Calculated properties

We ran HSE06 on Mn on Ga's site next to interstitial N in wurtzite GaN (P63mc) (charge 0, spin 5/2, about C1 symmetry, nucleus: Ga with 4 N at 1.92 to 1.96 Å, 3.13 Å from the atom with the most spin) (remark: a state with opposed spins is lower; not HSE06's ground state; the isotropic part lacks core polarization) and found that its ⁶⁹Ga principal hyperfine coupling constant (smallest in magnitude) is 9.55 MHz, its intermediate-magnitude principal value of the ⁶⁹Ga hyperfine tensor is 10.1 MHz and its gallium-69 hyperfine parameter along the principal axis of strongest coupling is 12.1 MHz.